Simulation summary

1. Ca4Se3 [R-3m]: r2SCAN elongation of the equilibrium crystal shape 1.01, flatness of the Wulff construction 1, mean specific surface energy of the Wulff polyhedron 0.44 J m-2, energy of formation for a particle 5 nanometres in size -1.829 eV atom⁻¹
2. Rh2CrSn [I4/mmm]: r2SCAN elongation of the equilibrium crystal shape 1, flatness of the Wulff construction 1.01, mean specific surface energy of the Wulff polyhedron 1.664 J m-2, energy of formation for a particle 5 nanometres in size -0.205 eV atom⁻¹
3. Ir3Ge [I4/mcm]: r2SCAN elongation of the equilibrium crystal shape 1, flatness of the Wulff construction 1.02, fraction of the Wulff shape covered by the predominant {hkl} family 49 %, mean specific surface energy of the Wulff polyhedron 2.237 J m-2, energy of formation for a particle 5 nanometres in size 0.153 eV atom⁻¹, equilibrium morphology sphericity 0.96
4. Ta4MoC4 [I4/m]: r2SCAN elongation of the equilibrium crystal shape 1, flatness of the Wulff construction 1.018, fraction of the Wulff shape covered by the predominant {hkl} family 66 %, mean specific surface energy of the Wulff polyhedron 2.08 J m-2, energy of formation for a particle 5 nanometres in size -0.394 eV atom⁻¹, equilibrium morphology sphericity 0.81
5. ScTaGe [P4/nmm]: r²SCAN+rVV10 elongation of the equilibrium crystal shape 1, flatness of the Wulff construction 1.492, fraction of the Wulff shape covered by the predominant {hkl} family 33 %, mean specific surface energy of the Wulff polyhedron 1.86 J m-2, energy of formation for a particle 5 nanometres in size -0.392 eV atom⁻¹, equilibrium morphology sphericity 0.91
6. β-ZnP2 [P21/c]: r²SCAN+rVV10 elongation of the equilibrium crystal shape 1.135, flatness of the Wulff construction 1.21, fraction of the Wulff shape covered by the predominant {hkl} family 44 %, mean specific surface energy of the Wulff polyhedron 0.84 J m-2, energy of formation for a particle 5 nanometres in size -0.177 eV atom⁻¹, equilibrium morphology sphericity 0.90
7. ScCu2 [I4/mmm]: r2SCAN elongation of the equilibrium crystal shape 1.15, flatness of the Wulff construction 1, fraction of the Wulff shape covered by the predominant {hkl} family 33 %, mean specific surface energy of the Wulff polyhedron 1.588 J m-2, energy of formation for a particle 5 nanometres in size -0.056 eV atom⁻¹, equilibrium morphology sphericity 0.93
8. Y4Ge2N [I4/mmm]: r2SCAN elongation of the equilibrium crystal shape 1, flatness of the Wulff construction 1.081, fraction of the Wulff shape covered by the predominant {hkl} family 28 %, mean specific surface energy of the Wulff polyhedron 1.02 J m-2, energy of formation for a particle 5 nanometres in size -0.967 eV atom⁻¹, equilibrium morphology sphericity 0.94
9. Ta3Te4 [P6_3/m]: r²SCAN+rVV10 elongation of the equilibrium crystal shape 1.29, flatness of the Wulff construction 1, fraction of the Wulff shape covered by the predominant {hkl} family 48 %, mean specific surface energy of the Wulff polyhedron 0.729 J m-2, energy of formation for a particle 5 nanometres in size -0.197 eV atom⁻¹, equilibrium morphology sphericity 0.94
10. NaEu2Zn [P4/mmm]: r²SCAN+rVV10 elongation of the equilibrium crystal shape 1, flatness of the Wulff construction 1.54, fraction of the Wulff shape covered by the predominant {hkl} family 34 %, mean specific surface energy of the Wulff polyhedron 0.554 J m-2, energy of formation for a particle 5 nanometres in size 0.038 eV atom⁻¹, equilibrium morphology sphericity 0.90
11. Zr3C2 [R-3m]: r2SCAN elongation of the equilibrium crystal shape 1, flatness of the Wulff construction 1.47, mean specific surface energy of the Wulff polyhedron 1.71 J m-2, energy of formation for a particle 5 nanometres in size -0.616 eV atom⁻¹
12. MnNiP2 [Pmc2_1]: r²SCAN+rVV10 elongation of the equilibrium crystal shape 1.07, flatness of the Wulff construction 1.034, mean specific surface energy of the Wulff polyhedron 1.39 J m-2, energy of formation for a particle 5 nanometres in size -0.382 eV atom⁻¹